{"formula": "monoclinic TbO2H(001) surface", "xc": "r2SCAN+rVV10", "remark": "4f levels left out", "EA (semi-local DFT) [eV]": 0.44, "ionization energy (IE) calculated with a semilocal XC functional [eV]": 4.92}
{"formula": "TlMnZrF7", "sg": "Cmcm", "xc": "r2SCAN+U", "ΔEf [eV per atom]": -3.35}
{"formula": "Sn2GaNb5(210) surface", "sg": "I4/mcm, no. 140", "xc": "r2SCAN+rVV10", "E_vac − EF [eV]": 3.96}
{"formula": "Cs2GeTe3O12(0001) surface", "sg": "R-3m, no. 166", "xc": "DFT-r2SCAN", "remark": "may be polar", "surface energy γ [J/m²]": 1.09}
{"formula": "In4Mg5Li", "sg": "P-1, no. 2", "xc": "DFT-r2SCAN", "B0 [GPa]": 44}
{"formula": "La3Ni2Si3", "sg": "Cmcm", "case": "(130) surface, no spin", "xc": "DFT-r2SCAN", "surface energy γ [J/m²]": 1.00}
{"formula": "Ni3TiSi2", "sg": "C2/m, no. 12", "xc": "DFT-r2SCAN", "ΔEf [eV per atom]": -0.62}
{"formula": "Sn5Y12S28", "sg": "P1, no. 1", "xc": "r2SCAN+rVV10", "total magnetic moment per atom [Bohr magnetons per atom]": 0.00}
{"formula": "Mg3ZnTe4", "sg": "I-42m", "xc": "r2SCAN+rVV10", "ρ [g cm⁻³]": 4.20, "decomposition energy ΔEd (compound minus competing phases) [meV atom⁻¹]": 13, "crystal binding energy relative to isolated atoms [eV per atom]": 3.04}
{"formula": "palmierite-type V2Ba3O8", "xc": "r2SCAN+rVV10", "ΔEf [eV per atom]": -3.21}
{"formula": "PtSiSb(001) surface", "sg": "Pbca, no. 61", "xc": "r2SCAN+rVV10", "EA (semi-local DFT) [eV]": 4.86, "ionization energy (IE) calculated with a semilocal XC functional [eV]": 5.06}
{"formula": "FeTiGe2", "sg": "Pbam, no. 55", "xc": "DFT-r2SCAN", "volume per atom [Å3/atom]": 14.4}